VTi2HfO8 in Cm, No. 8 / PBE (remark: doubtful) / hole mass (harmonic mean over directions) 4.916 m_e
SnGe3O8 in P3m1, No. 156, lattice fixed to that of SnSi3O8 / revPBE+D3(BJ) / calculated band gap 3.3 eV
ZnCdSeTe in Pmm2, No. 25, (100) biaxial strain, ε∥ = -2.4%, ε⊥ = 0 / SevenNet-l3i5+D3(BJ) (machine-learned potential) (remark: without LO-TO splitting) / top optical phonon 209 cm⁻¹
GeSb2S4, sheet, on the lattice of GeSb2Se4 / PBE+D2 (remark: doubtful) / density of states within about 0.2 eV of the Fermi level 0.142 states/eV per atom
TaSnTiS6, two-dimensional structure / r2SCAN / lattice constant a 6.221 Å / mean distance to the nearest neighbour 2.426 Å / height between the outermost atoms 2.814 Å
GaInAsSb in Pmm2, No. 25, (001)-plane biaxial strain: +3% / PET-MAD-S 1.6 (machine-learned potential) (remark: without LO-TO splitting) / top optical phonon 216 cm⁻¹
LiB (lithium monoboride) in P63/mmc, No. 194, +4.5% shear deformation between [0001] and [1-100] / PBEsol / calculated band gap 0.0 eV
NbTaN2 in P3m1, No. 156 / MACE-MPA-0 (machine-learned potential) / elastic constant C44 42.02 GPa / Poisson's ratio (Hill average) 0.411 / longitudinal speed of sound in a polycrystal 5.376 km/s / transverse speed of sound in a polycrystal 2.087 km/s / elastic Debye temperature 301.5 K